When stannite-type Cu2ZnSiTe4 (+2.4% biaxial strain in the (100) plane) is calculated with PBEsol, the V/N is 26.5 Å^3/atom.